Calculated properties

orthorhombic ordered K0.25Rb0.75I [Cmmm, #65] by SevenNet-0 (machine-learned potential) -> K_0 11 GPa
monoclinic AlGa3S4Br4 [Cm, #8] by PET-OMAD-S+D3(BJ) (machine-learned potential) -> K_0 24 GPa
trigonal CrMo3C2N2 [P3m1, #156] by r2SCAN -> K_0 362 GPa
monoclinic Sr3Zn4Si2 [C2/m, #12] by SevenNet-0 (machine-learned potential) -> K_0 39 GPa